Calculated properties

With DFT (r2SCAN), we obtain for Au4Zn2Al (I4/mmm) (+0.8% biaxial strain in the (001) plane) a lattice strain perpendicular to the (001) planes of -1.363 %.